Simulation summary

When an In atom (bonded to 6 O; 3.56 Å from the defect) at an O vacancy holding one H (charge -1; as H on metal; the missing O was bonded to 1 In and 2 Ga; nearest metals In at 1.7 Å, Ga at 1.9 Å, Ga at 2.4 Å, In at 3.2 Å and Ga at 3.4 Å) in amorphous InGaO_x (In/Ga = 2/1) is calculated with LAK on r2SCAN geometries (remark: such values missed their lab check, which had only other elements; a learned potential made the glass; it may ionize in a larger cell; metals trap two of the electrons, and in HSE06 such forms are almost never as stable as charge +1), the ¹¹⁵In quadrupolar coupling constant C_Q is 146 MHz.

When an In atom (bonded to 5 O; 3.28 Å from the defect) at interstitial H (charge -1; as H on metal; nearest metals In at 1.8 Å, In at 2.2 Å, In at 2.8 Å, In at 3.0 Å and In at 3.3 Å) in amorphous InZnO_x (In/Zn = 5/1) is calculated with HSE06 on r2SCAN geometries (remark: such values missed their lab check, which had only other elements; a learned potential made the glass; the structure isn't a minimum in HSE06; usually not the lowest form at this charge), the ¹¹⁵In quadrupolar coupling constant C_Q is 223 MHz.